Simulation summary

Ta3InB in Pm-3m, No. 221 was studied in optPBE-vdW, where its heat of formation equals 0.07 eV per atom. Within DFT-PBEsol, VMoIr6 in Fm-3m, No. 225 is found to have a heat of formation of -0.39 eV per atom. NiAuAgIn in I-4m2, No. 119 was studied in DFT-PBEsol, where its θD from elastic constants equals 211.3 K. Within HSE06+D3(BJ), ordered SnS1.5Te0.5 in Pm, No. 6 is found to have a heat of formation of -0.45 eV per atom. Heusler MnCo2Si was studied in DFT-HSE06 (remark: without LO-TO splitting), where its maximum zone-center phonon frequency (no LO-TO splitting) equals 316 cm⁻¹. Within DFT-r2SCAN, Ba2ScAuO4 in P4/mmm is found to have a volume per atom of 17.7 Å3/atom. Within DFT-PBEsol, Be2ZnSe3 in Cc, No. 9 (+2.4% biaxial strain parallel to (001)) is found to have an energy difference ΔE with respect to the unstrained lattice of 10.69 meV atom⁻¹ and a mean in-plane normal stress in the tension-positive convention of 3.702 GPa. Within AK13, SrAgSCl in P4/nmm (-1.2% uniaxial strain along [001]) is found to have a relative permittivity εr (electronic contribution, averaged over directions) of 4.427 and a polarization-averaged long-wavelength refractive index of 2.104.